Calculated properties

Calculations on the reaction of aqueous OH⁻ with SiH2(SiH3)-F (a cluster model of Si after halogen etching) that breaks the Si-F bond (3 added explicit waters, c(etchant) = 1 mol/L, along the associative path) with PBE0-D3(BJ)/SMD//B3LYP-D4 (remark: this method missed its lab check; no saddle was found, so a constrained structure stands in for it; in ωB97M-V/SMD it lies below a neighboring minimum, so is no barrier from that side) yield a ΔG at 25 °C from the separated reactants to the first transition state (Si–O bond formation with hydrogen transfer) of 33.6 kJ/mol. With PBE0-D3(BJ)/SMD//B3LYP-D4, we obtain for the aqueous cleavage of the Si-Sb bond of SiH2(OH)-SbH2 (a cluster model of antimony-doped silicon) by HF2⁻ (3 added explicit waters, c(etchant) = 1 mol/L, along the associative path) (remark: this method missed its lab check; the vibrations don't confirm a saddle) a first transition-state free energy referenced to the reactants at infinite separation (silicon–fluorine bond formation, 25 °C) of 50.3 kJ/mol. Calculations on the aqueous-phase oxidation of Ga(OH)2(H2O)-PH2 (a model cluster for GaP) with H2O2 at the Ga-P bond (reactants plus 3 explicit H2O, etchant conc. 1 M, multistep oxidative route) with ωB97M-V/C-PCM//B3LYP-D4 (remark: this method missed its lab check; probably too high, as this functional overestimates saddles with a long O-O bond; includes the metal's uptake of water; the metal may hold too few waters) yield a Gibbs energy of the first transition state relative to the separated reactants (P-O forms, O-O breaks and 2 H transfers, 25 °C) of 106.6 kJ/mol. With PBE0-D3(BJ)/SMD//B3LYP-D4, we obtain for aqueous Ge-Si scission with OH⁻ as the etching species (GeH(SiH3)2-SiH3 cluster for SiGe) (reactants plus 3 explicit H2O, etchant conc. 1 M, direct non-adduct route) (remark: this method missed its lab check; no saddle was found, so a constrained structure stands in for it) a G_rel of the first TS (Ge-O forming, Ge-Si breaking) at 25 °C, referenced to the free reactants of 132.1 kJ/mol. Calculations on aqueous-phase silicon–oxygen bond scission by OH⁻ in silicon oxynitride modeled as the SiF3-OSi(NH2)3 cluster (3 added explicit waters, c(etchant) = 1 mol/L, along the associative path) with LC-ωPBE-D3(BJ)/SMD//B3LYP-D4 (remark: this method missed its lab check; no saddle was found, so a constrained structure stands in for it) yield a first transition-state free energy referenced to the reactants at infinite separation (silicon–oxygen bond formation, 25 °C) of 44.4 kJ/mol. With r²SCAN-D4/SMD//B3LYP-D4, we obtain for the wet-etch step in which aqueous F⁻ breaks the Si-O bond of SiH2(OSiH3)-OSiH3 (a cluster representing HSQ) (3 added explicit waters, c(etchant) = 1 mol/L, along the associative path) (remark: this method missed its lab check; no saddle was found, so a constrained structure stands in for it) a first transition-state free energy referenced to the reactants at infinite separation (silicon–fluorine bond formation, 25 °C) of 124.5 kJ/mol and a Gibbs energy of the Si–O cleavage transition state (TS2) at 25 °C measured from the reactants at infinite separation of 61.3 kJ/mol. Calculations on the Ge–H bond-breaking reaction of GeH2(SiH3)–H, a cluster model for SiGe, with OH⁻(aq) (reactants plus 3 explicit H2O, etchant conc. 1 M, direct non-adduct route) with DLPNO-CCSD(T)/CBS//B3LYP-D4 plus ωB97M-V/SMD solvation (remark: this method missed its lab check; no saddle was found, so a constrained structure stands in for it) yield a G_rel of the first TS (Ge-O forming, Ge-H breaking) at 25 °C, referenced to the free reactants of 132.9 kJ/mol. With r²SCAN-D4/SMD//B3LYP-D4, we obtain for aqueous Si-O scission with H2PO4⁻ as the etching species (Si(OSiH3)2F-OSiH3 cluster for SiO2) (3 added explicit waters, c(etchant) = 1 mol/L, along the associative path) (remark: this method missed its lab check; in ωB97M-V/SMD it lies below a neighboring minimum, so is no barrier from that side) a first transition-state free energy referenced to the reactants at infinite separation (silicon–oxygen bond formation, 25 °C) of 34.7 kJ/mol. With LC-ωPBE-D3(BJ)/SMD//B3LYP-D4, we obtain for neutral Si–N bond hydrolysis in Si(OH)3–NHBH2 (SiBN cluster model) in water (associative mechanism, in pure water, 3 extra water molecules treated explicitly) (remark: this method missed its lab check; in ωB97M-V/SMD it lies below a neighboring minimum, so is no barrier from that side) a Gibbs activation energy ΔG‡ of TS1 measured from the separate reactants (2 H transfers with formation of the Si-O bond, 25 °C) of 92.8 kJ/mol. With PBE0-D3(BJ)/SMD//B3LYP-D4, we obtain for Ge–H bond scission by HF2⁻(aq) in the Ge(GeH3)2(OH)-H cluster model of germanium (3 added explicit waters, c(etchant) = 1 mol/L, along the associative path) (remark: this method missed its lab check; no saddle was found, so a constrained structure stands in for it) a first transition-state free energy referenced to the reactants at infinite separation (germanium–fluorine bond formation, 25 °C) of 60.7 kJ/mol. With ωB97M-V/C-PCM//B3LYP-D4, we obtain for HO2⁻-mediated Ge–H bond oxidation of the SiGe model cluster Ge(SiH3)F2–H in aqueous solution (reactants plus 3 explicit H2O, etchant conc. 1 M, multistep oxidative route) (remark: this method missed its lab check; no saddle was found, so a constrained structure stands in for it) a first transition-state free energy referenced to the reactants at infinite separation (germanium–oxygen bond formation, 25 °C) of 12.5 kJ/mol. With PBE0-D3(BJ)/SMD//B3LYP-D4, we obtain for the aqueous oxidation of the Ge-H bond of Ge(GeH3)F2-H (a cluster model of germanium) by H2O2 (3 further explicit waters, etchant at 1 mol/L, multistep oxidation) (remark: this method missed its lab check; in ωB97M-V/SMD it lies below a neighboring minimum, so is no barrier from that side) a Gibbs activation energy ΔG‡ of TS1 measured from the separate reactants (2 H transfers with formation of the Ge-O bond, 25 °C) of 42.7 kJ/mol.